Simulation summary

Compound & Space group & System & Theory & Remark & Smallest-magnitude principal value of the ¹⁷⁷Hf hyperfine tensor [MHz] & ¹⁷⁷Hf principal hyperfine coupling constant (middle by magnitude) [MHz] & Largest-magnitude principal value of the ¹⁷⁷Hf hyperfine tensor [MHz] \\
\hline
monoclinic HfO2 & P21/c & Ag on Hf's site, charge 0, spin 1/2, about C1 symmetry, nucleus: Hf with 7 O at 2.04 to 2.26 Å, 2.1 Å from the atom with the most spin & HSE06 & the isotropic part lacks core polarization & -18.4 & -19.1 & -21.2 \\